Crystal & Symmetry & Case & Functional & Remark & Result \\
\hline
CsBa$_{2}$O$_{6}$I & R3 & - & HISS & - & calculated energy band gap 5.00 eV \\
GeBi$_{2}$Se$_{4}$ & R$\bar{3}$m & at 0.5 GPa & HSE & - & calculated energy band gap 0.81 eV \\
Rb$_{3}$YBr$_{6}$ & R$\bar{3}$ & - & HSE03 & without LO-TO splitting & ω$_{max}$(Γ) 183 1/cm \\
LaPd$_{4}$Zn$_{2}$ & I4/mmm & - & rMS-RPBEl & - & electronic DOS in a window of about ±0.2 eV centered on the Fermi energy 0.398 states/eV per atom \\
CaAu$_{2}$GeS$_{4}$ & I222 & - & PET-OMat-S (machine-learned potential) & - & bulk modulus B 13 GPa \\
Hf2Ta3Rh & R-3m & - & r²SCAN & - & ρ$_{ph}$(300 K) in the ab plane 26.21 μΩ cm; e-ph resistivity at 300 K (I ∥ c) 15.16 μΩ cm; total EPC strength λ 0.205; conduction-electron mean free path at 300 K 12.35 nm \\
Ba$_{3}$Sc$_{2}$O$_{6}$ & I4/mmm & - & GW (G0W0@HSE06) & - & calculated energy band gap 3.63 eV \\
CuNb$_{2}$S$_{5}$O & P1 & ε_[010] = +1.5%, uniaxial & PET-OMAD-S (machine-learned potential) & - & volume per atom 20.4 A^3/atom \\
Li$_{2}$BaSbP & I4mm & - & M11 & - & calculated lowest direct band-gap energy E$_{dir}$ 4.952 eV \\
MgCd$_{3}$Te$_{4}$ & Amm2 & - & PET-OMat-S (machine-learned potential) & - & volume per atom 35.9 A^3/atom \\
RbLi₂YCl₆ & R3̄, rhombohedral & [0001]–[11̄00] shear strain: +3.6% & PET-OMAD-S (machine-learned potential) & without LO-TO splitting & ω$_{max}$(Γ) 316 1/cm \\
Cd$_{2}$HgSeTe$_{2}$ & Imm2 & - & r²SCAN & - & heat of formation -0.46 eV/atom \\